DFT results

[PBEsol on HSE06 geometries] GaAs, hydrogen–gallium complex (H_i–Ga_As), charge 0, spin 1/2, about Cs symmetry, nucleus: As with 4 Ga at 2.44 to 2.46 Å, 4.11 Å from the atom with the most spin, mean of 2 alike: ⁷⁵As nuclear quadrupole coupling constant = 11.3 MHz, spin-up minus spin-down electron count in the atom's Voronoi cell = 0.037 electrons